Calculations on Cu3TaAs2I2 (Cmm2) (-0.75% biaxial strain in the (010) plane) with PBEsol yield a strain normal to the (010) plane of 0.554 %.